Computed values

| formula | system | theory | remark | log10 of the uptake selectivity for W(110) over SiO$_2$ (ratio of rates) at 150 °C |
|---|---|---|---|---|
| clean W(110) vs. amorphous SiO$_2$ with 4.1 OH/nm² | initial uptake of tricarbonyl(trimethylenemethane)ruthenium after the inhibitor butanal (100 Pa; a full layer wherever it stays), precursor supplied at 10 Pa | transition-state theory on optB88-vdW//r²SCAN+rVV10 (no better than guessing on published processes) | r2SCAN+rVV10 missed its lab check on sticking probabilities; first steps on ideal surfaces, not a film's selectivity; one patch of a glass that a learned potential made; the reference surface relaxed to a lower form; the slab has a lower form; this approach missed its lab check on selectivity; uptake on W(110) is rough | -12.6 |